The band of the N-C stretch of CH3 bonded to N (mixed with the torsion of OH bonded to Si; C-C stretch of CH3 bonded to C; the lower in wavenumber of 2 such; one mode per cell) at the reacting site after the step O-H* + Hf(NEtMe)4 → O-Hf(NEtMe)3* + HNEtMe on (101) surface of α-cristobalite SiO2 with 4.9 Q³ silanols/nm² (1.6 nm² cell) was studied in r²SCAN+rVV10 (remark: such values missed their lab check in r2SCAN+rVV10; the product may have lower forms), where its harmonic vibrational wavenumber ν̃ equals 1000 1/cm.